According to r2SCAN+rVV10, ZrCl4 adsorbed on amorphous SiO$_2$ film surface with an areal OH density of 4.1/nm² (simulation cell cross-section 1.45 nm²) (remark: one patch of a glass that a learned potential made; the slab has a lower form) has a shortest distance from the molecule's Zr to the surface's O of 2.36 Å, a shortest distance from the molecule's Cl to the surface's H of 2.35 Å, an elongation of the molecule's most stretched Zr-Cl bond on adsorption of 6 % and a net Bader charge of the adsorbed molecule of -0.04 e.